SmPtSi3 in Fmm2 | DFT (PBE) (remark: doubtful: the pseudopotential, basis or grid may have caused an error) | largest local spin magnetic moment μ_spin 5.385 μ_B
InGaSe2 in P3m1, P substituting for Se (site 3 of 4), 6.25% P | PBE+D3(BJ) (remark: doubtful: the moment doesn't fit the electron count, so bands are partly filled on this k-mesh) | total spin magnetic moment of the cell 0.556 μ_B | largest local spin magnetic moment μ_spin 0.053 μ_B
Mg3H2Cl4 in I4/mmm | PET-OMat-S (machine-learned potential) | elastic stiffness c44 8.34 GPa | Poisson's ratio (Voigt–Reuss–Hill average) 0.268 | polycrystalline longitudinal elastic wave velocity vl 4.947 km s⁻¹ | polycrystalline shear wave velocity 2.786 km s⁻¹ | Debye temperature from elastic constants 327.6 K
beta-iron monoboride(001) surface in Pnma, 4.0 Å film | DFT (PBE) | DOS within ~0.2 eV of EF 0.388 states/eV per atom | DOS spin polarization near EF -37.98 % | largest local spin magnetic moment μ_spin 2.333 μ_B
Hg2SeTe(11-20) surface in P3m1, 6.9 Å film | MACE-MPA-0 (machine-learned potential) | surface energy 0.08 J/m^2
cuprite (dicopper oxide) | AM05 | formation energy -0.28 eV/atom; vs lab value: formation enthalpy = -168.6 kJ/mol (cubic)
Cs5RbCl6 in P-3m1 | MACE-MPA-0 (machine-learned potential) | lowest ω_opt(Γ) (< 0 if imaginary) 21.68 cm^-1
InAl3N4 in Cm | DFT (PBEsol) | theoretical E_gap 2.23 eV
Co4NiSi10 in R-3m, Sn substituting for Si (site 5 of 5), 3.33% Sn | DFT-LDA | unit-cell edge length a 3.752 Å | unit cell dimension c 46.15 Å | mean dopant–neighbour distance over the 10 closest atoms 2.598 Å | relative change in mean atomic volume 1.806 %
HfTiSn2O8 in Imm2 | r2SCAN meta-GGA | V/N 11.8 Å³ per atom
GaAlNP(11-20) surface in P3m1, 3.5 Å film | r2SCAN meta-GGA (remark: doubtful: it includes the strain energy of another functional's geometry) | surface energy 0.48 J/m^2
VMoSTe3 in P3m1, neutral missing Te atom (site 1 of 3), 24-atom cell, from the pure elements | r²SCAN+rVV10 (remark: doubtful: it includes the strain energy of another functional's geometry) | ΔEf 1.63 eV
C54 titanium digermanide(100) surface in Fddd, 6.3 Å film | WC | work function 4.09 eV
antifluorite potassium monoxide in Fm-3m | DFT (PBEsol) | theoretical E_gap 1.87 eV
AlB2N3 in I-4m2 | DFT (PBE) (remark: doubtful) | CBM effective mass 0.43 m_0
Nb2SeS3Br4 in Cm, 2D slab, 2 layers | PBE+D3(BJ) | E_vac − E_CBM 4.22 eV